DFT results

DFT-r2SCAN run on NdZn in Pm-3m finished: mean atoms-in-molecules (AIM) charge on Nd = 1.12 e, mean atoms-in-molecules (AIM) charge on Zn = -1.12 e
DFT-r2SCAN run on Pd3Cu2Au2 in C2/m finished: mean atoms-in-molecules (AIM) charge on Pd = -0.05 e, mean atoms-in-molecules (AIM) charge on Cu = 0.34 e, mean atoms-in-molecules (AIM) charge on Au = -0.27 e
DFT-r2SCAN run on Zr6WGa2 in P-62m finished: mean atoms-in-molecules (AIM) charge on Zr = 1.03 e, mean atoms-in-molecules (AIM) charge on W = -2.55 e, mean atoms-in-molecules (AIM) charge on Ga = -1.81 e
r2SCAN+rVV10 run on Sn2CaSrBr8 in No. 10 finished: mean atoms-in-molecules (AIM) charge on Sr = 1.59 e, mean atoms-in-molecules (AIM) charge on Ca = 1.57 e, mean atoms-in-molecules (AIM) charge on Sn = 1.24 e, mean atoms-in-molecules (AIM) charge on Br = -0.70 e
DFT-r2SCAN run on WIn6O12 in No. 148 finished: mean atoms-in-molecules (AIM) charge on In = 2.00 e, mean atoms-in-molecules (AIM) charge on W = 3.18 e, mean atoms-in-molecules (AIM) charge on O = -1.26 e
DFT-r2SCAN run on Sn3NiCu2S8 in No. 166 finished: mean atoms-in-molecules (AIM) charge on Cu = 0.59 e, mean atoms-in-molecules (AIM) charge on Ni = 0.88 e, mean atoms-in-molecules (AIM) charge on Sn = 1.67 e, mean atoms-in-molecules (AIM) charge on S = -0.88 e
DFT-r2SCAN run on RhNi9V2 in No. 123 finished: mean atoms-in-molecules (AIM) charge on V = 1.16 e, mean atoms-in-molecules (AIM) charge on Ni = -0.22 e, mean atoms-in-molecules (AIM) charge on Rh = -0.37 e
DFT-r2SCAN run on Bi3Pd12Mn in No. 123 finished: mean atoms-in-molecules (AIM) charge on Mn = 0.95 e, mean atoms-in-molecules (AIM) charge on Pd = -0.25 e, mean atoms-in-molecules (AIM) charge on Bi = 0.69 e
DFT-r2SCAN run on Al3Cu2NiZrY2 in No. 38 finished: mean atoms-in-molecules (AIM) charge on Y = 1.59 e, mean atoms-in-molecules (AIM) charge on Zr = 1.40 e, mean atoms-in-molecules (AIM) charge on Ni = -2.83 e, mean atoms-in-molecules (AIM) charge on Cu = -1.76 e, mean atoms-in-molecules (AIM) charge on Al = 0.59 e
r2SCAN+U run on V5Cr2Li5O12 in No. 1 finished: mean atoms-in-molecules (AIM) charge on Li = 0.90 e, mean atoms-in-molecules (AIM) charge on Cr = 1.81 e, mean atoms-in-molecules (AIM) charge on V = 1.75 e, mean atoms-in-molecules (AIM) charge on O = -1.41 e
DFT-r2SCAN run on perovskite PdLaO3 finished: mean atoms-in-molecules (AIM) charge on La = 2.17 e, mean atoms-in-molecules (AIM) charge on Pd = 1.19 e, mean atoms-in-molecules (AIM) charge on O = -1.12 e
DFT-r2SCAN run on Al2O3 in No. 58 finished: mean atoms-in-molecules (AIM) charge on Al = 2.57 e, mean atoms-in-molecules (AIM) charge on O = -1.72 e